HfCl4 adsorbed on dried amorphous SiO2, with strained, exposed Si and 1.4 free OH per nm², coverage 0.69 per nm², reacted: split into HfCl3 (on O) and Cl (on Si), 1 Hf-Cl bond opened; ωB97M-V//r²SCAN+rVV10 (remark: the same calculation in r2SCAN+rVV10 missed its lab check; one small patch, and a learned potential made the glass; the surface is metastable, as it has a lower form; other products may be lower); reactive adsorption energy from the gas (negative if exothermic) -2.96 eV
ClF3 adsorption on OH- and H-covered Si(100)-2×1, one OH and one H per dimer, all OH on the same side of the row, coverage 0.85 per nm², reacted: split into Cl (on Si) and 3 × F (on Si), 3 Cl-F bonds opened; r²SCAN+rVV10 (remark: not checked against measurements; other products may be lower); reactive adsorption energy from the gas (negative if exothermic) -11.18 eV
H2O/amorphous HfO2 adsorption system with a bare substrate, coverage 0.84 per nm², reacted: split into OH (on Hf) and H (on O), 1 O-H bond opened; RPBE-D3//r²SCAN+rVV10 (remark: not checked against measurements; one small patch, and a learned potential made the glass; other products may be lower); reactive adsorption energy from the gas (negative if exothermic) -1.48 eV
H2O2 adsorbate on the clean (0001) surface of titanium, coverage 0.84 per nm², reacted: split into 2 × OH (on Ti), 1 O-O bond opened; RPBE (remark: the same calculation in r2SCAN+rVV10 missed its lab check; the slab's magnetism is unchecked); reactive adsorption energy from the gas (negative if exothermic) -7.85 eV